Computed values

According to r2SCAN, the 12 non-hydroxyl O atoms (those within 4 Å of the defect) at interstitial H (charge +1; as a hydroxyl; nearest metals Ga at 2.5 Å, In at 2.6 Å, In at 2.8 Å, Zn at 2.8 Å and Ga at 2.8 Å) in InGaZnO$_4$ in the amorphous state (remark: not checked against measurements; a learned potential made the glass; without the cell's charged background, about 0.2 eV higher per unit of positive charge) has a mean initial-state O 1s binding-energy shift (relative to the same atoms without the defect) of 0.15 eV.